Calculated properties

With r²SCAN, we obtain for the (11-20) surface of BaRuPtO6 (space group P312) (7.9 Å film) a surface energy γ of 0.89 J/m2.
With r²SCAN, we obtain for PdPt2La3Mg3 (10-10) (space group P-62m) (19.8 Å film) a surface energy γ of 1.05 J/m2.